With r²SCAN+rVV10, we obtain for the band of the symmetric Si-O stretch of OH bonded to Si (mixed with the Si-O stretch of OH bonded to Si; one mode per cell) on amorphous SiO2 with 4.1 OH per nm² (1.5 nm² cell) (remark: one small patch, and a learned potential made the glass) a mean bond length ⟨r⟩ of the stretching bonds of 1.621 Å, a Cartesian spring constant between the bonded atoms along the internuclear axis of 27.2 eV/Å² and a participation of the named motion in the band of 58 %.